Computed values

Calculations on Cu3VSe2S2 (space group No. 35) with hybrid DFT (HSE06) yield a computed band gap of 1.83 eV.
With DFT (r2SCAN), we obtain for B4 magnesium sulphide a computed band gap of 4.15 eV.
Calculations on β-cadmium orthotellurate with hybrid DFT (HSE06) yield a computed band gap of 2.47 eV.
Calculations on garnet-type Ca3In2Ge3O12 with hybrid DFT (HSE06) yield a computed band gap of 4.60 eV.